Simulation summary

Crystal	System	Functional	Remark	Result
β-Si3N4(0001) with Si-H and NH surface densities of 6.0 and 6.0 nm⁻²	reaction N-H* + Hf(NMe2)4 → N-Hf(NMe2)3* + HNMe2 (Hf(NMe2)4 = tetrakis(dimethylamido)hafnium), A = 1.50 nm², P = 10 Pa	transition-state theory on r²SCAN+rVV10	this method missed its lab check on sticking probabilities	common logarithm of the net per-site reaction rate in s⁻¹ at 150 °C, competition from other reactions ignored -10.7; common logarithm of the net per-site reaction rate in s⁻¹ at 250 °C, competition from other reactions ignored -10.0; common logarithm of the net per-site reaction rate in s⁻¹ at 350 °C, competition from other reactions ignored -9.5; common logarithm of the net per-site reaction rate in s⁻¹ at 450 °C, competition from other reactions ignored -9.1
native oxide of molybdenum, modeled as amorphous MoO3 with 4.1 OH per nm²	reaction O-[C4H12NSi]* + HfCl4 → O-HfCl3* + [C4H12NSi]Cl at a full inhibitor layer of bis(dimethylamino)dimethylsilane (bound by SiMe2(NMe2)2 + H* → SiC4H12N* + C2H7N; 2.0 per nm²), less one molecule per cell,, A = 1.46 nm², P = 10 Pa	transition-state theory on HSE06-D3(BJ)//r²SCAN+rVV10	not checked against measurements; a surface atom is drawn up, over an unknown barrier; from a constrained structure, not a true saddle; one patch of a glass that a learned potential made; the reference layer relaxed to a lower form; with estimated vibrations	common logarithm of the net per-site reaction rate in s⁻¹ at 150 °C, competition from other reactions ignored -9.1; common logarithm of the net per-site reaction rate in s⁻¹ at 250 °C, competition from other reactions ignored -7.0; common logarithm of the net per-site reaction rate in s⁻¹ at 350 °C, competition from other reactions ignored -6.0
W(110) (clean surface)	reaction MoO2(acac)2 → C10H13MoO6* + H* (by C-H scission; MoO2(acac)2 = bis(acetylacetonato)dioxomolybdenum) at a full inhibitor layer of aniline (bound by aniline → C6H6N* + ½ H2; 2.7 per nm²), A = 1.48 nm², P = 10 Pa	transition-state theory on optB88-vdW//r²SCAN+rVV10	not checked against measurements; a product has no bond to the surface, and might desorb; assumes that the H is carried off; with estimated vibrations	common logarithm of the net per-site reaction rate in s⁻¹ at 150 °C, competition from other reactions ignored -11.8; common logarithm of the net per-site reaction rate in s⁻¹ at 250 °C, competition from other reactions ignored -7.0; common logarithm of the net per-site reaction rate in s⁻¹ at 350 °C, competition from other reactions ignored -3.8
bare Ru(0001)	reaction [C4H9N]H* + Ru(EtCp)2 → [C4H9N]Ru(EtCp)* + EtCpH (Ru(EtCp)2 = bis(ethylcyclopentadienyl)ruthenium) at a full inhibitor layer of butylamine (bound by BuNH2 → C4H10N* + ½ H2; 2.5 per nm²), 1.57 nm² cell, gas at 10 Pa	transition-state theory on rev-vdW-DF2//r²SCAN+rVV10	not checked against measurements; an unconfirmed saddle; the separated products may be too high; with estimated vibrations	common logarithm of the net per-site reaction rate in s⁻¹ at 150 °C, competition from other reactions ignored -23.2; common logarithm of the net per-site reaction rate in s⁻¹ at 250 °C, competition from other reactions ignored -18.8; common logarithm of the net per-site reaction rate in s⁻¹ at 350 °C, competition from other reactions ignored -16.0
bare Rh(111)	reaction HfCl4 → HfCl3* + Cl* at a full inhibitor layer of butanethiol (bound by BuSH → C4H9S* + ½ H2; 7.0 per nm²), 0.99 nm² cell, gas at 10 Pa	transition-state theory on r²SCAN+rVV10	not checked against measurements; a surface atom is drawn up, over an unknown barrier; from a constrained structure, not a true saddle; r2SCAN+rVV10's magnetism here may be an artefact; the final products' energy is unknown; the top may be a constrained point on the way into the layer; with estimated vibrations	common logarithm of the net per-site reaction rate in s⁻¹ at 150 °C, competition from other reactions ignored -64.6; common logarithm of the net per-site reaction rate in s⁻¹ at 250 °C, competition from other reactions ignored -52.4; common logarithm of the net per-site reaction rate in s⁻¹ at 350 °C, competition from other reactions ignored -44.0
bare Mo(110)	reaction Ru(tmm)(CO)3 → Ru(tmm)(CO)2* + CO* (Ru(tmm)(CO)3 = tricarbonyl(trimethylenemethane)ruthenium) at a full inhibitor layer of acetic acid (bound by AcOH → C2H3O* + O* + ½ H2; 3.9 per nm²), less one molecule per cell,, 1.54 nm² cell, gas at 10 Pa	transition-state theory on optB88-vdW//r²SCAN+rVV10	not checked against measurements; from a constrained structure, not a true saddle; the inhibitors move aside, over an unknown barrier; the top is only an upper limit; the top may be a constrained point on the way into the layer; with estimated vibrations	common logarithm of the net per-site reaction rate in s⁻¹ at 150 °C, competition from other reactions ignored -11.8; common logarithm of the net per-site reaction rate in s⁻¹ at 250 °C, competition from other reactions ignored -10.1; common logarithm of the net per-site reaction rate in s⁻¹ at 350 °C, competition from other reactions ignored -8.9
bare TiN(100)	reaction SiMe2(C2H4CF3)(NMe2) → C7H15F3NSi* + H* (by C-H scission, on the surface's metal atoms; SiMe2(C2H4CF3)(NMe2) = (dimethylamino)dimethyl(3,3,3-trifluoropropyl)silane), 1.16 nm² cell, gas at 10 Pa	transition-state theory on rev-vdW-DF2//r²SCAN+rVV10	this method missed its lab check on sticking probabilities; assumes that the H is carried off	common logarithm of the net per-site reaction rate in s⁻¹ at 150 °C, competition from other reactions ignored -8.0; common logarithm of the net per-site reaction rate in s⁻¹ at 250 °C, competition from other reactions ignored -7.3; common logarithm of the net per-site reaction rate in s⁻¹ at 350 °C, competition from other reactions ignored -6.7; common logarithm of the net per-site reaction rate in s⁻¹ at 450 °C, competition from other reactions ignored -6.3
Cu(111) (clean surface)	reaction [C4H9S]* + Ru(PhEt)(Et-chd) → [C4H9S]Ru(PhEt)* + Et-chd (Ru(PhEt)(Et-chd) = (1-ethyl-1,4-cyclohexadiene)(ethylbenzene)ruthenium) at a full inhibitor layer of butanethiol (bound by BuSH → C4H9S* + ½ H2; 6.1 per nm²), A = 1.48 nm², P = 10 Pa	transition-state theory on optB88-vdW//r²SCAN+rVV10	not checked against measurements; from a constrained structure, not a true saddle; its electronic state is in doubt; the final products' energy is unknown; with estimated vibrations	common logarithm of the net per-site reaction rate in s⁻¹ at 150 °C, competition from other reactions ignored -82.8; common logarithm of the net per-site reaction rate in s⁻¹ at 250 °C, competition from other reactions ignored -66.9; common logarithm of the net per-site reaction rate in s⁻¹ at 350 °C, competition from other reactions ignored -56.0
amorphous Al2O3 with 7.2 OH per 100 Å² of surface	reaction O-[C8H11O2Si]* + MoCl5 → O-MoCl4* + [C8H11O2Si]Cl at a full inhibitor layer of trimethoxy(phenyl)silane (bound by SiPh(OMe)3 + H* → SiC8H11O2* + CH4O; 1.8 per nm²), less one molecule per cell,, A = 1.11 nm², P = 10 Pa	transition-state theory on rev-vdW-DF2//r²SCAN+rVV10	not checked against measurements; an unconfirmed saddle; one patch of a glass that a learned potential made; the slab has a lower form; with estimated vibrations	common logarithm of the net per-site reaction rate in s⁻¹ at 250 °C, competition from other reactions ignored 0.5; common logarithm of the net per-site reaction rate in s⁻¹ at 400 °C, competition from other reactions ignored 0.2; common logarithm of the net per-site reaction rate in s⁻¹ at 550 °C, competition from other reactions ignored 0.0
amorphous HfO2 with 6.7 OH per 100 Å² of surface	reaction O-H* + Si3H8 → O-SiH2(SiH3)* + SiH4, A = 1.19 nm², P = 10 Pa	transition-state theory on ωB97M-V//r²SCAN+rVV10	r2SCAN+rVV10 missed its lab check on sticking probabilities; one patch of a glass that a learned potential made; with estimated vibrations	common logarithm of the net per-site reaction rate in s⁻¹ at 150 °C, competition from other reactions ignored -6.3; common logarithm of the net per-site reaction rate in s⁻¹ at 250 °C, competition from other reactions ignored -5.5; common logarithm of the net per-site reaction rate in s⁻¹ at 350 °C, competition from other reactions ignored -4.9; common logarithm of the net per-site reaction rate in s⁻¹ at 450 °C, competition from other reactions ignored -4.5
bare TiC(100)	reaction Hf(NMe2)4 → C8H23HfN4* + H* (by C-H scission; Hf(NMe2)4 = tetrakis(dimethylamido)hafnium), 1.21 nm² cell, gas at 10 Pa	transition-state theory on r²SCAN+rVV10	this method missed its lab check on sticking probabilities; the product can fall back, so it assumes a further step that takes 1 s	common logarithm of the net per-site reaction rate in s⁻¹ at 150 °C, competition from other reactions ignored -6.5; common logarithm of the net per-site reaction rate in s⁻¹ at 250 °C, competition from other reactions ignored -5.0; common logarithm of the net per-site reaction rate in s⁻¹ at 350 °C, competition from other reactions ignored -4.1; common logarithm of the net per-site reaction rate in s⁻¹ at 450 °C, competition from other reactions ignored -5.3
amorphous SiO2 with 4.1 OH per nm²	reaction O-H* + Ru(EtCp)2 → O-Ru(EtCp)* + EtCpH (Ru(EtCp)2 = bis(ethylcyclopentadienyl)ruthenium) at a full inhibitor layer of tris(dimethylamino)(methyl)silane (bound by SiMe(NMe2)3 + H* → SiC5H15N2* + C2H7N; 1.4 per nm²), 1.45 nm² cell, gas at 10 Pa	transition-state theory on optB88-vdW//r²SCAN+rVV10	not checked against measurements; one patch of a glass that a learned potential made; the slab has a lower form; with estimated vibrations	common logarithm of the net per-site reaction rate in s⁻¹ at 150 °C, competition from other reactions ignored -19.2; common logarithm of the net per-site reaction rate in s⁻¹ at 250 °C, competition from other reactions ignored -16.1
AlN(0001) with 0.75 ML NH2 and 0.25 ML NH3 on the surface Al atoms, after the reaction N-H* + MoOCl4 → N-MoOCl3* + HCl	reaction MoOCl3* + H2 → MoHCl3(OH)*, A = 1.00 nm², P = 10 Pa	transition-state theory on ωB97M-V//r²SCAN+rVV10	not checked against measurements; the polar slab has an unscreened field; the precursor's own reaction is doubtful; the product can fall back, so it assumes a further step that takes 1 s; with estimated vibrations	common logarithm of the net per-site reaction rate in s⁻¹ at 150 °C, competition from other reactions ignored -22.0; common logarithm of the net per-site reaction rate in s⁻¹ at 250 °C, competition from other reactions ignored -17.2; common logarithm of the net per-site reaction rate in s⁻¹ at 350 °C, competition from other reactions ignored -14.2; common logarithm of the net per-site reaction rate in s⁻¹ at 450 °C, competition from other reactions ignored -13.4
Mo(C6H6)* on a-TiO2 (4.1 OH/nm², formed via Mo(C6H6)2 → Mo(C6H6)* + C6H6)	reaction Mo(C6H6)* + H2 → Mo(H2)* + C6H6 (with the co-reactant's H-H bond parted), A = 1.46 nm², P = 10 Pa	transition-state theory on r²SCAN+rVV10	not checked against measurements; a lower path may exist; a spin crossing wasn't calculated; one patch of a glass that a learned potential made; the adsorbed product is no minimum; the precursor's own reaction is doubtful	common logarithm of the net per-site reaction rate in s⁻¹ at 150 °C, competition from other reactions ignored -6.9; common logarithm of the net per-site reaction rate in s⁻¹ at 250 °C, competition from other reactions ignored -4.2; common logarithm of the net per-site reaction rate in s⁻¹ at 350 °C, competition from other reactions ignored -2.6; common logarithm of the net per-site reaction rate in s⁻¹ at 450 °C, competition from other reactions ignored -1.8